Calculated properties

Q: What does BEEF-vdW on rev-vdW-DF2 geometries give for an ordered monolayer of the thiol C8H18S (R-SH → RS* + H*, R = octyl, H* on a surface anion) on clean RuO2(110) (5.1 molecules per nm², 2 per cell) (remark: not checked against measurements; r2SCAN+rVV10's magnetism here may be an artefact)?
A: The work function of the bare surface is 5.78 eV.